Simulation summary

Within r2SCAN, HfRuRhGa (#216) is found to have a density of states within about 0.2 eV of the Fermi level of 0.089 states/eV per atom.
MoCu3 (Pm-3m) (on the lattice of MoZn3) was studied in MN15-L, where its density of states within about 0.2 eV of the Fermi level equals 0.649 states/eV per atom, its mean Fermi velocity equals 4.262 10⁵ m/s, its spin polarisation near the Fermi level equals -27.31 % and its largest spin moment on one atom equals 2.860 μB.
Within optB88-vdW, ordered In$_{0.2}$Ga$_{0.8}$P$_{0.2}$Sb$_{0.8}$ (#160) is found to have a density of states within about 0.2 eV of the Fermi level of 0.067 states/eV per atom.
PdNi$_{2}$Ge$_{4}$ (#166) (biaxially strained by +4.5% in the (0001) plane, cell otherwise fixed) was studied in r2SCAN, where its density of states within about 0.2 eV of the Fermi level equals 0.361 states/eV per atom, its energy relative to the unstrained cell equals 53.50 meV/atom and its mean in-plane stress, positive in tension equals 11.10 GPa.
Within HSE06, TaCuZn$_{2}$ (#99) is found to have a density of states within about 0.2 eV of the Fermi level of 0.319 states/eV per atom and a mean Fermi velocity of 7.856 10⁵ m/s.
ordered Zr$_{2}$PSe$_{1.5}$S$_{0.5}$ (#6) (uniaxial strain ∥ [100]: -2.25%) was studied in HSE06+D3(BJ) (remark: doubtful), where its density of states within about 0.2 eV of the Fermi level equals 0.260 states/eV per atom.
MnPtNi$_{4}$ (#65) was studied in HSE06, where its density of states within about 0.2 eV of the Fermi level equals 0.289 states/eV per atom, its spin polarisation near the Fermi level equals -26.41 % and its largest spin moment on one atom equals 4.169 μB.
Cr$_{3}$FeAl$_{4}$ (#123) was studied in r2SCAN (remark: not the ground state), where its density of states within about 0.2 eV of the Fermi level equals 0.438 states/eV per atom, its spin polarisation near the Fermi level equals -57.66 %, its shear modulus (Hill average) equals 73.15 GPa, its Young's modulus (Hill average) equals 184.6 GPa, its elastic constant C11 equals 173.6 GPa and its elastic constant C12 equals 123.4 GPa.
Mg$_{3}$ZrAg$_{4}$ (#123) was studied in PBEsol, where its density of states within about 0.2 eV of the Fermi level equals 0.535 states/eV per atom, its shear modulus (Hill average) equals 29.49 GPa, its Young's modulus (Hill average) equals 78.96 GPa, its elastic constant C11 equals 140.2 GPa, its elastic constant C12 equals 27.47 GPa and its elastic constant C13 equals 76.08 GPa.
Within HSE06, PtAg$_{3}$ (#221) ((111) biaxial strain, ε = +1%) is found to have a density of states within about 0.2 eV of the Fermi level of 0.249 states/eV per atom, a mean Fermi velocity of 11.09 10⁵ m/s, an energy relative to the unstrained cell of 1.844 meV/atom and a mean in-plane stress, positive in tension of 1.868 GPa.
LiNi2P2 (I4/mmm) was studied in PBEsol, where its density of states within about 0.2 eV of the Fermi level equals 0.500 states/eV per atom, its shear modulus (Hill average) equals 46.59 GPa, its Young's modulus (Hill average) equals 125.3 GPa, its elastic constant C11 equals 214.9 GPa, its elastic constant C12 equals 63.05 GPa and its elastic constant C13 equals 102.5 GPa.
MgLaCu$_{2}$Al (#119) was studied in PBEsol, where its density of states within about 0.2 eV of the Fermi level equals 0.821 states/eV per atom.
Within r2SCAN+rVV10, VTi$_{2}$Se$_{4}$Te$_{2}$ (#12) is found to have a density of states within about 0.2 eV of the Fermi level of 0.450 states/eV per atom, a spin polarisation near the Fermi level of 61.61 % and a largest spin moment on one atom of 1.616 μB.
Within PBEsol+SOC, Ti$_{2}$AlN (#160) is found to have a density of states within about 0.2 eV of the Fermi level of 0.473 states/eV per atom and a mean Fermi velocity of 3.443 10⁵ m/s.
TaZn$_{3}$ (#123) was studied in r2SCAN, where its density of states within about 0.2 eV of the Fermi level equals 0.237 states/eV per atom, its Drude plasma energy (mean over directions) equals 5.113 eV, its Drude plasma energy (in the basal plane) equals 5.788 eV, its Drude plasma energy (along c) equals 3.382 eV, its resistivity times mean free path, ρλ (mean over directions) equals 16.34 10⁻¹⁶ Ω m² and its resistivity times mean free path, ρλ (in the basal plane) equals 12.78 10⁻¹⁶ Ω m².
IrCu$_{4}$Al$_{3}$ (#156) was studied in AM05, where its density of states within about 0.2 eV of the Fermi level equals 0.349 states/eV per atom.
Within HSE06, IrSnTe$_{4}$ (#12) (uniaxial strain ∥ [001]: +3%) is found to have a density of states within about 0.2 eV of the Fermi level of 0.348 states/eV per atom, an energy relative to the unstrained cell of 7.516 meV/atom and a uniaxial stress, positive in tension of 2.889 GPa.
Hf4WCr (P4/mmm) was studied in HSE06, where its density of states within about 0.2 eV of the Fermi level equals 0.677 states/eV per atom, its spin polarisation near the Fermi level equals -15.78 % and its largest spin moment on one atom equals 3.643 μB.
Y3NbRu4 (P4/mmm) was studied in PBEsol (remark: doubtful), where its density of states within about 0.2 eV of the Fermi level equals 0.447 states/eV per atom.
Zr$_{2}$TiNb$_{6}$ (#69) (at 9 gigapascals) was studied in HSE06, where its density of states within about 0.2 eV of the Fermi level equals 1.146 states/eV per atom.
WPd3 (I4/mmm) (at 5 GPa) was studied in HSE06, where its density of states within about 0.2 eV of the Fermi level equals 0.481 states/eV per atom and its mean Fermi velocity equals 5.393 10⁵ m/s.
Ba$_{2}$HfTaO$_{6}$ (#225) was studied in r2SCAN+rVV10, where its density of states within about 0.2 eV of the Fermi level equals 0.201 states/eV per atom.
Heusler NbNi$_{2}$Sn was studied in HISS, where its density of states within about 0.2 eV of the Fermi level equals 0.323 states/eV per atom and its mean Fermi velocity equals 6.661 10⁵ m/s.
CeFeGe$_{3}$ (#107) (uniaxially strained by +2% along [001], zero transverse strain) was studied in LDA (remark: doubtful: the average over energy may be far from the value at the Fermi level itself, and can even change the other way), where its density of states within about 0.2 eV of the Fermi level equals 1.301 states/eV per atom.
Li$_{2}$Al (#12) was studied in rVV10, where its density of states within about 0.2 eV of the Fermi level equals 0.310 states/eV per atom.
Within MS1, Ir$_{3}$Si (#140) is found to have a density of states within about 0.2 eV of the Fermi level of 0.505 states/eV per atom.
Within MGGAC, FePdCu$_{2}$ (#99) (uniaxial strain ∥ [100]: -2%) is found to have a density of states within about 0.2 eV of the Fermi level of 0.510 states/eV per atom, a mean Fermi velocity of 4.945 10⁵ m/s, a spin polarisation near the Fermi level of -42.26 % and a largest spin moment on one atom of 3.173 μB.
Within PBEsol, MgCdInBi (#47) (uniaxial strain ∥ [001]: -1.6%) is found to have a density of states within about 0.2 eV of the Fermi level of 0.421 states/eV per atom, a mean Fermi velocity of 9.266 10⁵ m/s, an energy relative to the unstrained cell of 0.968 meV/atom and a uniaxial stress, positive in tension of -0.628 GPa.
Within HSE12s, NbV$_{2}$C (#63) is found to have a density of states within about 0.2 eV of the Fermi level of 0.286 states/eV per atom.
LaCo$_{3}$Pd$_{2}$ (#65) (uniaxial strain ∥ [010]: -3%) was studied in r2SCAN+SOC, where its density of states within about 0.2 eV of the Fermi level equals 0.814 states/eV per atom, its largest spin moment on one atom equals 1.898 μB and its largest orbital moment on one atom, in size equals 0.077 μB.
Within r2SCAN+rVV10, CoPtSe$_{4}$ (#10) (uniaxially strained by +3% along [010], zero transverse strain) is found to have a density of states within about 0.2 eV of the Fermi level of 0.282 states/eV per atom, an energy relative to the unstrained cell of 9.172 meV/atom and a uniaxial stress, positive in tension of 5.031 GPa.
Within SCAN+rVV10, VPd$_{2}$Al (#225) (with the lattice vectors of VNi$_{2}$Al) is found to have a density of states within about 0.2 eV of the Fermi level of 0.711 states/eV per atom, a mean Fermi velocity of 3.597 10⁵ m/s, a spin polarisation near the Fermi level of 40.51 % and a largest spin moment on one atom of 1.693 μB.